{"compound": "single zinc solute atom on a substitutional site 2.5 Å below the (110) surface of copper", "method": "RPBE on rescaled rev-vdW-DF2 geometries", "remark": "the same calculation in rev-vdW-DF2 missed its lab check on pure metals", "reaction energy ΔE for host + Zn(s) → Zn-substituted host + Cu(s) [eV]": -0.23, "ΔE_seg (this site minus the equivalent site at 3.7 Å depth) [eV]": -0.03}
{"compound": "P-doped Mo(100) (one substitutional P in the topmost layer)", "method": "RPBE on rescaled rev-vdW-DF2 geometries", "remark": "the same calculation in rev-vdW-DF2 missed its lab check on pure metals; metastable, as the impurity lies lower away from the site", "formation energy of substitutional P at the Mo site relative to PH3(g) − 3/2 H2(g) and Mo(s) [eV]": -1.89, "ΔE_seg (this site minus the equivalent site at 4.6 Å depth) [eV]": -2.55}
{"compound": "W substituting for one Ru atom at a depth of 2.1 Å in Al/Ru-terminated RuAl(110)", "method": "BEEF-vdW on rescaled rev-vdW-DF2 geometries", "remark": "the same calculation in rev-vdW-DF2 missed its lab check on pure metals", "reaction energy ΔE for host + W(s) → W-substituted host + Ru(s) [eV]": 0.51, "ΔE_seg (this site minus the equivalent site at 4.2 Å depth) [eV]": -0.83}
{"compound": "W in place of one Si atom 2.7 Å below the Si-terminated hexagonal MoSi2(10-11) surface", "method": "RPBE on rescaled rev-vdW-DF2 geometries", "remark": "the same calculation in rev-vdW-DF2 missed its lab check on pure metals", "reaction energy ΔE for host + W(s) → W-substituted host + Si(s) [eV]": 1.95, "ΔE_seg (this site minus the equivalent site at 4.5 Å depth) [eV]": -0.49}
{"compound": "F in place of one Ni atom 3.8 Å below the Si-terminated NiSi2(111) surface", "system": "F relaxes off the site", "method": "rev-vdW-DF2", "remark": "this method missed its lab check on pure metals", "substitution energy with F referenced to HF(g) − ½ H2(g) and Ni to ferromagnetic bulk Ni [eV]": 3.10}
{"compound": "Br in place of one Co atom 3.8 Å below the Si-terminated CoSi2(111) surface", "method": "r2SCAN+rVV10 on rescaled rev-vdW-DF2 geometries", "remark": "the same calculation in rev-vdW-DF2 missed its lab check on pure metals; the thin clean slab is slightly more stable with its upper planes slid", "substitution energy with Br referenced to HBr(g) − ½ H2(g) and Co to ferromagnetic bulk Co [eV]": 4.10}
{"compound": "Mo in place of one Ti atom 2.2 Å below the TiN(100) surface", "method": "rev-vdW-DF2", "remark": "this method missed its lab check on pure metals", "reaction energy ΔE for host + Mo(s) → Mo-substituted host + Ti(s) [eV]": 2.89, "ΔE_seg (this site minus the equivalent site at 4.2 Å depth) [eV]": -0.26}
{"compound": "Ga in place of one Co atom 4.1 Å below the Al/Co-terminated CoAl(110) surface", "method": "rev-vdW-DF2", "remark": "this method missed its lab check on pure metals", "Ga-for-Co substitutional energy with μ(Ga) = E(GaH3, gas) − (3/2)E(H2, gas) and μ(Co) = E(FM bulk Co) per atom [eV]": 0.59}
{"compound": "one antimony atom incorporated on the aluminum sublattice of RhAl at 2.2 Å below the Al/Rh-terminated (110) face", "method": "r2SCAN+rVV10 on rescaled rev-vdW-DF2 geometries", "remark": "the same calculation in rev-vdW-DF2 missed its lab check on pure metals", "formation energy of substitutional Sb at the Al site relative to SbH3(g) − 3/2 H2(g) and Al(s) [eV]": 1.01, "ΔE_seg (this site minus the equivalent site at 4.3 Å depth) [eV]": -0.55}
{"compound": "O_Si in ZrSi2(021) (Si termination, depth 0.4 Å)", "system": "axes c < a < b, O relaxes off the site", "method": "BEEF-vdW on rescaled rev-vdW-DF2 geometries", "remark": "the same calculation in rev-vdW-DF2 missed its lab check on pure metals", "formation energy of substitutional O on the Si site relative to H2O(g) − H2(g) and Si(s) [eV]": -0.82, "ΔE_seg (this site minus the equivalent site at 5.3 Å depth) [eV]": -2.78}
{"compound": "W in place of one Ti atom in the top plane of the Si/Ti-terminated C54-TiSi2(131) surface", "system": "axes a < b < c", "method": "BEEF-vdW on rescaled rev-vdW-DF2 geometries", "remark": "the same calculation in rev-vdW-DF2 missed its lab check on pure metals", "reaction energy ΔE for host + W(s) → W-substituted host + Ti(s) [eV]": 1.22, "ΔE_seg (this site minus the equivalent site at 4.6 Å depth) [eV]": 0.68}
{"compound": "substitutional C at the Ir site 0.6 Å below the Si-terminated IrSi(011) surface", "system": "axes b < a < c, C relaxes off the site", "method": "r2SCAN+rVV10 on rescaled rev-vdW-DF2 geometries", "remark": "the same calculation in rev-vdW-DF2 missed its lab check on pure metals", "substitutional incorporation energy (C supplied by gaseous CH4 minus 2 H2, displaced Ir going to crystalline Ir) [eV]": 4.28}